DFT results

DFT (PBE) run on ordered MnGa₀.₅Al₀.₅Ge in No. 99, -1.6% biaxial strain in the (110) plane (remark: doubtful: it includes the strain energy of another functional's geometry) finished: E_strained − E_unstrained = 20.70 meV atom⁻¹
DFT (PBEsol) run on O₉Pb₃Ti₂Zr in No. 6, +0.75% biaxial strain in the (001) plane finished: E_strained − E_unstrained = 0.770 meV atom⁻¹, ⟨σ∥⟩ (tension positive) = 1.474 GPa
DFT (PBE) run on O₄Rb₄Sn in No. 2, +3% uniaxial strain along [100], other dimensions held finished: E_strained − E_unstrained = 2.437 meV atom⁻¹, σ_uniaxial (tensile > 0) = 1.167 GPa
PET-MAD-S 1.6 (machine-learned potential) run on AgNi₂Sn in No. 225, -1.5% uniaxial strain along [111] finished: E_strained − E_unstrained = 1.933 meV atom⁻¹, σ_uniaxial (tensile > 0) = -2.914 GPa
DFT (PBEsol) run on O₂Zr in No. 137, -2.4% biaxial strain in the (001) plane, other dimensions held finished: E_strained − E_unstrained = 26.07 meV atom⁻¹, ⟨σ∥⟩ (tension positive) = -15.95 GPa
DFT (PBEsol) run on hexagonal Li3P in P63/mmc, +1% biaxial strain in the (11-20) plane, other dimensions held finished: E_strained − E_unstrained = 0.922 meV atom⁻¹, ⟨σ∥⟩ (tension positive) = 1.021 GPa
GFN1-xTB (tight binding) run on ordered Al₀.₅Ga₀.₅P₀.₅As₀.₂₅Sb₀.₂₅ in No. 8, -1% biaxial strain in the (100) plane finished: E_strained − E_unstrained = 2.065 meV atom⁻¹, ⟨σ∥⟩ (tension positive) = -1.455 GPa
PET-MAD-S 1.6 (machine-learned potential) run on CNTi₂ in No. 123, -0.8% uniaxial strain along [100] finished: E_strained − E_unstrained = 0.772 meV atom⁻¹, σ_uniaxial (tensile > 0) = -3.172 GPa